CH3OH(ads) → CH3(ads) + OH(ads) on Ru(10-15) at a 1,3-cyclohexadiene precoverage of 1.2 nm⁻², 1.69 nm² cell, chd: 1,3-cyclohexadiene; rev-vdW-DF2 (remark: this method missed its lab check on clean surfaces' barriers; the clean surface was searched harder than the layer; the clean surface's cell may differ in width); change in transition-state energy from the clean surface, with both energies relative to the gas 0.47 eV
conversion of adsorbed CH3OH to adsorbed CH3O plus adsorbed hydrogen on Rh(111) covered beforehand by 1.3 hfac per nm², 1.57 nm² cell, hfac: hexafluoroacetylacetonate; RPBE//rev-vdW-DF2 (remark: the barrier may be too high, as the path starts above the reactants' lowest state; the clean surface's cell may differ in width); change in transition-state energy from the clean surface, with both energies relative to the gas 0.08 eV
reaction MoCp2Cl2* + Si* → MoCp2Cl* + SiCl* on Mo(110) precovered with 11.4 Si per nm², 1.75 nm² cell; RPBE//rev-vdW-DF2 (remark: the clean surface was searched harder than the layer; it binds differently on the clean surface; the clean surface's cell may differ in width); change in transition-state energy from the clean surface, with both energies relative to the gas 0.92 eV
Ir(acac)(CO)2* → Ir(CH3C(O)CC(CH3)O)(CO)2* + H* on Ir(111) with an Al precoverage of 11.2 per nm², 1.61 nm² cell, acac: acetylacetonate; RPBE//rev-vdW-DF2 (remark: the barrier may be far too high, as the path may not begin at the reactant's lowest pose; the surface itself rearranges; the search may have missed a lower arrangement of the layer; the barrier may be too low, as DFT didn't follow the whole path; it binds differently on the clean surface); change in transition-state energy from the clean surface, with both energies relative to the gas -0.73 eV